Simulation summary

We ran r²SCAN on monoclinic FeIr3Pd3 (Cm, monoclinic) (remark: not the ground state) and found that its N(E) within ~0.2 eV of EF is 0.997 states/eV per atom, its near-EF spin polarization is -3.31 % and its largest on-site spin moment is 3.297 μ_B.
We ran optB88-vdW on cubic Ti3PtO (Pm-3m, cubic) and found that its N(E) within ~0.2 eV of EF is 0.954 states/eV per atom, its near-EF spin polarization is 15.10 % and its largest on-site spin moment is 0.247 μ_B.
When orthorhombic TaFe2B4 (Immm, orthorhombic) is calculated with BEEF-vdW, the N(E) within ~0.2 eV of EF is 0.535 states/eV per atom, the near-EF spin polarization is -55.18 % and the largest on-site spin moment is 0.995 μ_B.
We ran mBEEF on hexagonal Zr6FeGaSn (P-6, hexagonal) (-3% (0001) biaxial strain, out-of-plane dimension fixed) and found that its N(E) within ~0.2 eV of EF is 1.057 states/eV per atom, its E_strained − E_unstrained is 32.75 meV atom⁻¹ and its direction-averaged in-plane stress σip (positive for tension) is -8.912 GPa.